First-principles data

* Li3AgIn2Cl6 (space group #5): DFT (PBEsol) (remark: doubtful: the cell and its end members may not have kept one structure) energy of mixing from Li2InCl3 and Ag2InCl3 in the Immm structure 3.721 meV/atom